Calculated properties

1. Hf<sub>3</sub>NbC<sub>2</sub>N<sub>2</sub> (space group P-6m2): DFT (PBEsol) softest optical mode frequency at q = 0 (negative if unstable) 96.04 cm^-1, e-ph resistivity at 300 K (I ∥ ab) 29.08 μΩ·cm, phonon resistivity ρ<sub>ph</sub> parallel to c at T = 300 K 24.11 μΩ·cm, electron-phonon coupling constant λ 0.333, 300 K electron mean free path 8.149 nm
2. Lu<sub>3</sub>ScSe<sub>3</sub>O<sub>4</sub> (space group Amm2), at the lattice parameters of Lu<sub>3</sub>ScS<sub>3</sub>O<sub>4</sub>: r2SCAN meta-GGA softest optical mode frequency at q = 0 (negative if unstable) 56.62 cm^-1